Computed values

Crystal  Case  Functional  Remark  C_Q(⁷¹Ga) [MHz]
amorphous In-Ga oxide (In:Ga = 1:5)  Ga atom (bonded to 4 O; 3.50 Å from the defect) at interstitial H (charge -1; as a hydroxyl; nearest metals Ga at 2.2 Å, In at 2.6 Å, Ga at 2.8 Å, Ga at 2.8 Å and Ga at 3.1 Å)  HSE06 on r2SCAN geometries  such values missed their lab check; a learned potential made the glass; metals trap two of the electrons, and in HSE06 such forms are almost never as stable as charge +1; includes a lasting rearrangement of the glass  21.5